DFT results

rhombohedral Bi (space group R-3m), (11-20) surface, 9.2 Å film; GGA-PBE; work function 4.1 eV; vs measured: Bi (R-3m): work function 4.4 eV (average over several experimental determinations)
rock-salt ZrN (space group Fm-3m); rVV10; density of states within about 0.2 eV of the Fermi level 0.328 states/eV per atom; mean Fermi velocity 10.28 10⁵ m/s